amorphous InGaZnO$_4$ cooled from the melt at 270 K/ps, O atom (neighbours Ga at 1.83 Å (which has 4 O), Ga at 1.87 Å (4 O), In at 2.16 Å (5 O); 2.41 Å from the defect) at an O vacancy (charge +2; the missing O was bonded to 3 In and 1 Ga; nearest metals In at 2.2 Å, In at 2.3 Å, Ga at 2.3 Å, In at 2.7 Å and In at 3.4 Å), 1 eV broadening, energy scale calibrated to ZnO's measured peak by r2SCAN with half a core hole (remark: not checked against measurements; a learned potential made the glass; the structure isn't a minimum in HSE06) => oxygen K-edge photoabsorption cross section at peak 1 of 2 1.32 Mb, maximum cross-section σ$_{max}$ of O K-edge absorption peak 2 of 2 0.46 Mb
reaction [Cu(H$_2$O)$_6$]²⁺ + CO$_3$²⁻ ⇌ [Cu(CO$_3$)(H$_2$O)$_4$] + 2 H$_2$O in aqueous solution, ligand, in any protonation state: carbonate by PBE0-D3(BJ)/SMD//B3LYP-D4 with no outer waters (remark: the same calculation in ωB97M-V/SMD missed its lab check; the method's mean absolute error on like measurements is 8.8 log units) => log10 of the stability constant at 25 °C 23.4
COH* → OH* + C* on Ru(10$\bar{1}$5) by rev-vdW-DF2 (remark: not checked against measurements) => Δ$_r$E for separately adsorbed species -0.94 eV
Pd$_2$CaAs$_2$ in I4/mmm, r2SCAN structure by r2SCAN+SOC + Boltzmann transport with a constant mean free path (remark: the same calculation in r2SCAN missed its lab check) => Hall carrier concentration n$_H$ at 295 K (from the magnitude of the mean R$_H$) 15.1 ×10²² cm⁻³, Hall mobility μ$_H$ at 295 K per nanometer of mean free path 0.288 cm²/(V s)
attack of H$_3$PO$_4$(aq) that breaks the Si–N bond of Si(NH$_2$)$_3$-NHSi(NH$_2$)$_3$ (a cluster representing silicon nitride), 3 further explicit waters, etchant at 1 mol/L, associative path by ωB97M-V/SMD//B3LYP-D4 (remark: this method missed its lab check; probably overstates the barrier, as another protonated group would leave first; ωB97M-V's Si-N barriers are far below those from measured etch rates) => in vacuo electronic energy contribution to the free energy of activation at 25 °C 131.5 kJ/mol, continuum solvation contribution to the Gibbs energy of activation at 25 °C -84.5 kJ/mol, zero-point energy contribution to the Gibbs free energy of activation at 25 °C -10.3 kJ/mol, thermal enthalpy contribution to the Gibbs free energy of activation at 25 °C -0.7 kJ/mol, activation entropy term −TΔS‡ at 25 °C 0.6 kJ/mol
a-InGaO (In:Ga = 3:1), O atom (bonded to 1 In and 2 Ga; 3.45 Å from the defect) at an O vacancy (charge 0; the missing O was bonded to 1 In and 2 Ga; nearest metals Ga at 1.6 Å, Ga at 1.9 Å, In at 2.0 Å, Ga at 3.2 Å and In at 3.2 Å) by r2SCAN (remark: not checked against measurements; a learned potential made the glass; with the core hole its sign may differ) => initial-state oxygen 1s core-electron binding energy minus its mean value in the film without defects -0.30 eV, initial-state oxygen 1s core-electron binding energy minus that of the same atom without the defect -0.01 eV
NbCl5 adsorbed on bare W(110), coverage 0.88 per nm², intact by r2SCAN+rVV10 (remark: at best metastable, as a reacted form is lower in r2SCAN+rVV10) => shortest interfacial Cl-W bond, adsorbate Cl to substrate W 2.43 Å, shortest interfacial Nb-W bond, adsorbate Nb to substrate W 2.71 Å, largest Δd(Nb-Cl) on adsorption 0.385 Å
Si2ON2 in Cmc21, P on N's site by HSE06 (remark: a further charge may be stable) => maximum stable charge state 1 e
dissociative electron capture by gaseous NHBr to form atomic hydrogen and NBr⁻ (a loose cluster of fragments) by CCSD(T)//ωB97X-D3(BJ) (remark: not checked against measurements) => reaction threshold energy from thermochemistry at 0 K 2.08 eV
gaseous NbHBr4 by ωB97X-D3(BJ) => dipole moment 0.37 D
gas-phase decomposition of the CoF(NH$_2$)⁻ anion to NH$_2$⁻ and neutral CoF by ωB97M-V//ωB97X-D3(BJ) (remark: not checked against measurements; a ground state's spin is unsure; spin-contaminated) => energy of dissociation at 0 K 4.24 eV
pristine (0001) facet of β-phase Si$_3$N$_4$, C atom (in C2H5Zn; bonded to 2 H, C and Zn, and to Si of the surface) of reacted ZnEt2 (split into C2H5Zn (on N and Si) and C2H5 (on Si)), coverage 0.67 per nm² by HSE06 ΔSCF on r2SCAN+rVV10 geometries (remark: its lab check passed, but had no case like this; the surface is metastable, as it has a lower form; other products may be lower) => C 1s BE (vs. E$_{vac}$ of the adsorbate-free surface, one-point calibration to experiment) 290.27 eV
amorphous 4:2:3 indium-gallium-zinc oxide, In atom (bonded to 5 O and 1 H; to 6 O without the defect; 2.34 Å from the defect) at an O vacancy holding one H (charge +1; as H on metal; the missing O was bonded to 3 In and 1 Zn; nearest metals In at 2.1 Å, In at 2.3 Å, Zn at 2.3 Å, In at 2.4 Å and Zn at 3.2 Å) by r2SCAN (remark: not checked against measurements; a learned potential made the glass; without the cell's charged background, about 0.2 eV higher per unit of positive charge; with the core hole its sign may differ) => initial-state indium 1s core-electron binding energy minus its mean value in the film without defects 0.44 eV, initial-state indium 1s core-electron binding energy minus that of the same atom without the defect 0.41 eV
pristine Mo(110), tricarbonyl(cycloheptatriene)molybdenum adsorbed on a full inhibitor layer of aniline (bound by aniline → C6H6N* + ½ H2; 2.6 per nm²), 1.54 nm² cell by r2SCAN+rVV10 (remark: not checked against measurements) => adsorption energy of the intact molecule, negative when bound -0.75 eV
the aqueous reaction HF + Si(NH2)3(NHSiF3) → SiF3(NH2) + SiF(NH2)3, undissociated molecules at 1 mol/L in pure water, no explicit solvent by ωB97M-V/SMD//B3LYP-D4 (remark: checked against only a few measurements; the continuum hydrates HF too weakly) => Gibbs free energy of reaction at 25 °C -84.9 kJ/mol, E$_{el}$(products) − E$_{el}$(reactants) -67.7 kJ/mol
NiAl(110) with 4.3 Br per nm² on its terrace, etch step *AlBr + *Br → AlBr2(g) (the Al is an adatom, and takes Br from the terrace), 0.92 nm² cell by rev-vdW-DF2//r2SCAN+rVV10 (remark: not checked against measurements) => activation energy E$_a$ 0.01 eV, reverse activation energy from the adsorbed products 0.27 eV